Task: estimate the optB88-vdW//rev-vdW-DF2 result for Ni-terminated δ-Ni2Si(100) (axes b < a < c) with adsorbed cyclo[C(CCH2)CHCHCHCH] (remark: the same calculation in rev-vdW-DF2 missed its lab check on binding energies).
Answer: harmonic free energy of adsorption at 10 Pa (200 °C) -1.33 eV, harmonic free energy of adsorption at 10 Pa (300 °C) -1.02 eV and harmonic free energy of adsorption at 10 Pa (400 °C) -0.72 eV

Task: estimate the r2SCAN+rVV10//rev-vdW-DF2 result for CH3O adsorbed on Ir(111) precovered with 11.6 F per nm² (1.03 nm² cell) (remark: the same calculation in rev-vdW-DF2 missed its lab check on clean surfaces).
Answer: formation energy (against CH4(g), H2O(g) and H2(g)) 0.36 eV and change in adsorption energy from the clean surface (positive if weaker) -0.73 eV

Task: estimate the HSE06 on r2SCAN geometries result for the F-43m GaAs host with tellurium incorporated at 3.7% of the arsenic lattice positions (8.1×10²⁰ cm⁻³) (periodically repeated neutral dopants, lattice constants fixed at the undoped r2SCAN values, no SOC) (remark: not checked against measurements).
Answer: dopant scattering potential for electrons (rms matrix element times cell volume, between states 0.64 Å⁻¹ apart and 0.49 eV from the band edge) 21 eV Å³

Q: What does RPBE//rev-vdW-DF2 give for the dissociation of adsorbed CH3C(O)NCH into adsorbed CH3C(O)NC and H on Rh(111) (remark: the saddle has no imaginary mode on a rigid slab)?
A: The activation barrier from the adsorbed reactant is 0.26 eV.